beryllium bromide in P42/nmc; rev-vdW-DF2; net moment 0.0 μB/atom
LiScIn2F6 in Fm-3m; r2SCAN+rVV10; net moment 0.0 μB/atom